Computed values

r²SCAN run on F7 Sc1 Zr1 [P4_2nm], anion: F finished: ΔE_hydrolysis (to HF) = 0.55 eV per H₂O